[Stillinger-Weber (force field)] rhombohedral Zn2STe in R3m (remark: without LO-TO splitting): highest-frequency Γ mode without LO–TO splitting = 419 cm^-1